Calculations on a substitutional lithium impurity at the magnesium site adjacent to a substitutional gallium impurity at the magnesium site in rocksalt MgO (charge -1, spin 1/2, about C2v symmetry, nucleus: Li with 6 O at 2.10 to 2.21 Å, part of the defect, 2.9 Å from the atom with the most spin) with r²SCAN on HSE06 geometries (remark: this charge is never the stable one) yield an isotropic ⁷Li hyperfine coupling a of 0.82 MHz, an axial ⁷Li hyperfine coupling b (A∥ = a + 2b) of 0.53 MHz, a quadrupole coupling eQVzz/h of ⁷Li of -0.03 MHz and a net spin on the atom (in its Voronoi cell) of 0.001 electrons.
With DD-PBE0 on HSE06 geometries, we obtain for In on Ga's site next to Li on Ga's site in β-Ga2O3 (C2/m) (charge -1, spin 1/2, on the Ga site with 4 O at a mean 1.84 Å and the Ga site with 6 O at a mean 2.00 Å, about C1 symmetry, nucleus: Li with 4 O at 1.83 to 2.00 Å, part of the defect, 2.0 Å from the atom with the most spin) an isotropic ⁷Li hyperfine coupling a of -2.66 MHz, an axial ⁷Li hyperfine coupling b (A∥ = a + 2b) of 3.07 MHz, a quadrupole coupling eQVzz/h of ⁷Li of -0.22 MHz and a net spin on the atom (in its Voronoi cell) of -0.001 electrons.
With DFT-HSE06, we obtain for Ga on Si's site next to interstitial Li in α-quartz SiO2 (P3221) (charge +1, spin 1/2, about C1 symmetry, nucleus: Li with 4 O at 1.93 to 2.00 Å, 1 Si at 2.59 Å and 1 Ga at 2.63 Å, part of the defect, 3.97 Å from the atom with the most spin) (remark: HSE06, which gave the structure, may spread the hole too far) an isotropic ⁷Li hyperfine coupling a of -0.23 MHz, an axial ⁷Li hyperfine coupling b (A∥ = a + 2b) of 0.40 MHz, a quadrupole coupling eQVzz/h of ⁷Li of -0.10 MHz and a net spin on the atom (in its Voronoi cell) of 0.000 electrons.
With PBEsol on HSE06 geometries, we obtain for Fe on Ga's site next to Li on Ga's site in wurtzite GaN (P63mc) (charge 0, spin 5/2, about C1 symmetry, nucleus: Li with 4 N at 1.93 to 2.30 Å, part of the defect, 3.17 Å from the atom with the most spin) (remark: the ground state is unsure; may be spin-contaminated; not a gapped ground state in this method) an isotropic ⁷Li hyperfine coupling a of -0.66 MHz, an axial ⁷Li hyperfine coupling b (A∥ = a + 2b) of -0.50 MHz and a net spin on the atom (in its Voronoi cell) of 0.022 electrons.